Computed values

Q: What does GGA-PBEsol give for a neutral native thallium interstitial (Tl_{i}) in Tl2ThF6 (space group No. 189) (27-atom cell, chemical potentials of the pure elements) (remark: doubtful: the cell, or its vacuum, may be too small for this result)?
A: The E_f is 1.8 eV.

Q: What does r²SCAN give for VZn3Pt5 (space group Imm2) (remark: doubtful: the cells may be in different spin or electronic states, so their differences needn't come from the stated change)?
A: The average volume per atom is 15 Å^3/atom.